With r2SCAN+D3(BJ), we obtain for monoclinic C6H6F8O6 [C2/c, #15] (4 GPa) (remark: doubtful) a me* of 3.38 m_e.